- rhombohedral In4O9Ra3 [R-3m, #166]: r²SCAN ab-plane effective electron mass 0.23 m0, electron effective mass along the c axis 0.21 m0
- tetragonal zinc aluminum sulfide [P-42m, #111]: r²SCAN ab-plane effective electron mass 0.50 m0, electron effective mass along the c axis 0.51 m0
- monoclinic Al12B4FeMg3O36Si4 [Pm, #6]: r2SCAN+U electron effective mass in a direction tilted 2 degrees from the c axis 1.5 m0, electron effective mass along [010] 1.7 m0, m_e* (2° from a*) 1.7 m0
- BiI2F [Immm]: r2SCAN+rVV10 a-axis electron effective mass 0.21 m0, electron effective mass along the c axis 0.95 m0, electron effective mass along [010] 1.4 m0